{"formula": "Ni2B", "sg": "I4/mcm", "xc": "GGA-PBE", "E_f [eV atom⁻¹]": -0.29, "experimental value": "formation enthalpy -63.8 kJ/mol (tetragonal, 298 K)"}
{"formula": "orthorhombic ordered PtGe0.5Si0.5", "sg": "Pmma", "xc": "GGA-PBEsol", "E_f [eV atom⁻¹]": -0.53}